{"compound": "2H-MoSe2", "method": "PBEsol, with HSE06's band energies", "weighted electron mobility [cm² V⁻¹ s⁻¹]": 450, "electron mobility along the c axis of a tetragonal, trigonal or hexagonal crystal [cm² V⁻¹ s⁻¹]": 170}